First-principles data

Task: estimate the r²SCAN+rVV10 result for an Ir-on-As substitution (IrAs) in monoclinic As2Se3 [P21/c, No. 14] (on the 4e site with 3 Se neighbours at a mean 2.43 Å).
Answer: d_min(Ir–As), q = -3 2.38 Å and Ir off-site displacement, q = -3 1.31 Å

Task: estimate the DD-RSH-CAM result for Ir on Ga's site in Ga7AlAs8 [F-43m] (an ordered alloy, on the 4a site with 4 As neighbours at a mean 2.46 Å).
Answer: d_min(Ir–As), q = +2 2.35 Å, Ir off-site displacement, q = +2 0.06 Å, d_min(Ir–As), q = +1 2.36 Å, Ir off-site displacement, q = +1 0.01 Å, d_min(Ir–As), q = 0 2.35 Å and Ir off-site displacement, q = 0 0.17 Å